DFT results

Within rev-vdW-DF2, GeBiSbSe4 (Cm) is found to have a reciprocal of the direction-averaged inverse hole effective mass of 0.203 m_e.
tetragonal Mg₃Cd₂O₅ (I4/mmm, #139) was studied in DFT (PBE), where its reciprocal of the direction-averaged inverse hole effective mass equals 0.734 m_e.
HfTiO4 (Cm) (+2% biaxial strain in the (010) plane) was studied in r2SCAN meta-GGA (remark: doubtful), where its reciprocal of the direction-averaged inverse hole effective mass equals 4.526 m_e.
rhombohedral WMoS₄ (R3m, #160) was studied in DFT-LDA, where its reciprocal of the direction-averaged inverse hole effective mass equals 0.640 m_e.
Within r²SCAN+rVV10, rhombohedral Rb₂TeCl₃Br₃ (R3m, #160) is found to have a reciprocal of the direction-averaged inverse hole effective mass of 1.583 m_e.
Rb2S3 (Cmc21) (-1% biaxial strain in the (100) plane) was studied in GLLB-SC (remark: doubtful), where its reciprocal of the direction-averaged inverse hole effective mass equals 4.563 m_e.
monoclinic GeSi₃O₈ (P2/m, #10) (+3% biaxial strain parallel to (001)) was studied in DFT (PBEsol), where its reciprocal of the direction-averaged inverse hole effective mass equals 1.323 m_e, its elastic strain energy equals 23.15 meV atom⁻¹ and its avg. in-plane stress (+ = tension) equals 15.11 GPa.
Within DFT-LDA, trigonal YAl₃B₂N₆ (P3m1, #156) is found to have a reciprocal of the direction-averaged inverse hole effective mass of 0.777 m_e.